Calculated properties

At the PBEsol on HSE06 geometries level, boron on the nitrogen site (B_N) in c-boron nitride (charge 0, spin 1, about Cs symmetry, nucleus: B with 3 N at 1.53 to 1.57 Å and 1 B at 1.66 Å, 1.66 Å from the atom with the most spin) (remark: the ground state is unsure) shows an isotropic ¹¹B hyperfine coupling constant of 22.5 MHz, an A_dip(¹¹B) (A∥ = A_iso + 2A_dip) of 7.57 MHz, an e²qQ/h for ¹¹B of -1.08 MHz and a ∫(ρ↑ − ρ↓) dV over the atom's Voronoi cell of 0.136 electrons.